r2SCAN predicts that Sr2MgIr4Ge3 (P-4m2, tetragonal) has a mean Bader charge (Sr) of 1.40 e, a mean Bader charge (Mg) of 1.56 e, a mean Bader charge (Ir) of -1.24 e and a mean Bader charge (Ge) of 0.21 e. r²SCAN+U gives Cs2BaPu3O12 (P-1, triclinic) a formation energy of -2.57 eV/atom. r2SCAN gives Ba2CuAu (Pmc21, orthorhombic) an elastic constant (C11) of 50.4 GPa, an elastic constant (C12) of 20.2 GPa, an elastic constant (C13) of 20.7 GPa, an elastic constant (C22) of 28.3 GPa, an elastic constant (C23) of 19.0 GPa and an elastic constant (C33) of 46.1 GPa. r²SCAN+rVV10 predicts that Na3La2TmTe6 (C2/m, monoclinic) has an electron effective mass of 0.52 m_e. r2SCAN gives Zr2Ni2In (P42/mnm, tetragonal) a unscreened plasma energy of free electrons of 3.16 eV, a least unscreened plasma energy over polarisations of 2.34 eV, a lowest plasmon of 15.33 eV, a sunlight absorbed by an opaque piece of 43 %, a daylight through a 10 nm film of 20 % and a width of hyperbolic range of 0.00 eV. r²SCAN+rVV10 predicts that K2AcPuTe4 (P2/m, monoclinic) has a formation energy of -1.60 eV/atom. r2SCAN gives Y6Cu5Al (Cmmm, orthorhombic) a field gradient Vzz (Al) of 0.51 ×10²¹ V/m², a field gradient's asymmetry (Al) of 0.98, a quadrupole coupling size (Al) of 1.82 MHz and a highest NQR line (Al) of 0.484 MHz. HSE06 gives Ba2Fe2As2N (C2/m, monoclinic) a computed least direct gap of 1.43 eV. r2SCAN gives Na3MnIn3S8 (R-3m, rhombohedral) a mean Bader charge (Na) of 0.86 e, a mean Bader charge (Mn) of 1.39 e, a mean Bader charge (In) of 1.46 e and a mean Bader charge (S) of -1.05 e. r2SCAN gives GdNiAl2 (Cmcm) a volume of 18.0 Å³/atom. HSE06 gives Cs3AcAs2O6 (P-3m1, trigonal) a computed least direct gap of 4.63 eV, a computed band gap with spin-orbit coupling of 4.53 eV and a computed least direct gap with spin-orbit coupling of 4.61 eV. r2SCAN gives EuNiIn2 (Cmcm) a magnetisation of 0.94 T and a spin polarisation at Fermi level of 48 %. r2SCAN gives Sc2ZrPt9 (P4/mmm) a mean interband ε2 from 800 to 2500 nm of 19. r²SCAN+U predicts that CaCr2O6 (C2/m, monoclinic) has a shear modulus of 29.5 GPa, a Young's modulus of 70.3 GPa, a Poisson ratio of 0.19, a density of 3.13 g/cm³, a hydrostatic bulk modulus of 28.8 GPa and a universal anisotropy index of 5.4. r2SCAN predicts that HfTaMnFe (P4mm, tetragonal) has a plasma frequency of 3.43 eV, a rms Fermi velocity of 5.35 ×10⁵ m/s, a resistivity times mean free path of 23.0 ×10⁻¹⁶ Ω m², a lowest plasma frequency of 2.86 eV, a highest plasma frequency of 3.69 eV and a resistivity times mean free path along best axis of 19.8 ×10⁻¹⁶ Ω m². r2SCAN gives RaEu2F8 (C2/m, monoclinic) an electron density of states mass of 35 m_e, an effective density of conduction states at 300 K of 5.2e+21 per cm³, a distance to the next conduction band of its spin of 3.73 eV, a hole density of states mass of 35 m_e, an effective density of valence states at 300 K of 5.2e+21 per cm³ and a distance to the next valence band of its spin of 0.00 eV. r²SCAN+rVV10 gives BaYS2 (R-3m) a mean Bader charge (Ba) of 1.23 e, a mean Bader charge (Y) of 1.88 e and a mean Bader charge (S) of -1.56 e. r2SCAN gives Ni14IrZn (Amm2) a magnetic moment of 0.63 μB/atom. r²SCAN+rVV10 gives CaIn2SnCl6 (R3, rhombohedral) a hole mass (in the ab plane) of 1.6 m_e and a hole mass (along c) of 1.3 m_e. r2SCAN gives Zr2Fe3Co (P63/mmc, hexagonal) a field gradient Vzz (Zr) of -1.41 ×10²¹ V/m², a field gradient's asymmetry (Zr) of 0.00, a quadrupole coupling size (Zr) of 6.00 MHz, a highest NQR line (Zr) of 1.80 MHz, a field gradient Vzz (Fe) of -3.86 ×10²¹ V/m² and a field gradient's asymmetry (Fe) of 0.19. HSE06 predicts that ZnVO(AsO4) (Pnma, orthorhombic) has a computed band gap of 3.11 eV. r2SCAN predicts that TaVMn2 (Pmma, orthorhombic) has a reflectance (450 nm) of 55 %, a reflectance (550 nm) of 54 %, a reflectance (633 nm) of 54 % and a reflectance (650 nm) of 55 %. r2SCAN gives HfTi6In (Amm2) a Curie Weiss temperature of -190 K. r²SCAN+U gives MnTi3V2(PO4)6 (R3, rhombohedral) a mean Bader basin volume (Mn) of 9.5 Å³, a mean Bader basin volume (Ti) of 6.9 Å³, a mean Bader basin volume (V) of 11.7 Å³, a mean Bader basin volume (P) of 2.8 Å³ and a mean Bader basin volume (O) of 15.3 Å³. r2SCAN predicts that YbCoH4 (Cmcm, orthorhombic) has a magnetic moment of 0.17 μB/atom. HSE06 gives Li2BiPuO6 (R-3, rhombohedral) a computed band gap of 2.11 eV. r2SCAN predicts that SrAgAlF6 (P-31c, trigonal) has an electrons per atom (filled shells, Ag 4d) of 10, a band centre from the valence band top (filled shells, Ag 4d) of -0.59 eV, an electrons per atom (filled shells, Al 3p) of 0.5, a band centre from the valence band top (filled shells, Al 3p) of -4.98 eV, an electrons per atom (filled shells, F 2p) of 5.7 and a band centre from the valence band top (filled shells, F 2p) of -3.72 eV. r²SCAN shifted to the HSE06 gap predicts that SrErF5 (C2/c, monoclinic) (remark: 4f levels left out) has an onset of direct absorption at 1 per μm of 9.72 eV, a computed onset above band gap of 0.17 eV, an onset of direct absorption at 10 per μm of 10.61 eV, a direct absorption at 589 nm of 0.00 per μm and an efficiency of an ideal solar cell 0.5 μm thick by direct absorption of 0.0 %. r²SCAN+rVV10 shifted to the HSE06 gap predicts that Zr2TiS6 (C2/m, monoclinic) has a computed onset above band gap of 0.34 eV, an onset of direct absorption at 10 per μm of 2.08 eV, a direct absorption at 589 nm of 11 per μm and an efficiency of an ideal solar cell 0.5 μm thick by direct absorption of 23.5 %. r2SCAN gives Hf2WMn3 (R-3m, rhombohedral) an interband ε2 (3 eV) of 20 and an interband ε2 (5 eV) of 9.2. r²SCAN+U+rVV10 predicts that NaLi2MnBr6 (P1, triclinic) has an energy above hull of 64 meV/atom and a density of 3.83 g/cm³. r2SCAN predicts that LaBe3P3 (Pnma, orthorhombic) has an elastic constant (C44) of 78.9 GPa, an elastic constant (C55) of 41.4 GPa and an elastic constant (C66) of 59.8 GPa.